Simulation summary

HSE06 gives PbMgCd2Zn2Se6 (Cm) (remark: doubtful: the cell and its end members may not have kept one structure) an enthalpy of mixing ΔH_mix from the Cm end members PbCd3Zn2Se6 and PbMg3Zn2Se6 of -2.652 meV per atom.